DFT results

Formula, Symmetry, Theory, Shear modulus [GPa], Young's modulus [GPa]
CdInSbTe, Pmm2, r²SCAN, 17, 45
Y3CoO6, "Cmc21, orthorhombic", r2SCAN+U, 59, 156
Zn2AsN3, "Cmc21, orthorhombic", r2SCAN+rVV10, 88, 226
NaMnVO4, Pnma, r2SCAN+U, 36, 96
Hf2N2S, "P-3m1, trigonal", r2SCAN+rVV10, 91, 233
MoPd4, "R-3m, rhombohedral", r²SCAN, 53, 145
Ti3MoGa2, "Cmmm, orthorhombic", r²SCAN, 73, 188
HfGaGe, Cmcm, r2SCAN+rVV10, 79, 195
CaNi3Zn2, P6/mmm, r²SCAN, 59, 151
In24IrAs7Se24, Cm, r2SCAN+rVV10, 16, 42
CuScTe2, "C2/m, monoclinic", r2SCAN+rVV10, 28, 71
CdCo15(CO3)16, "R-3, rhombohedral", r2SCAN+U, 59, 154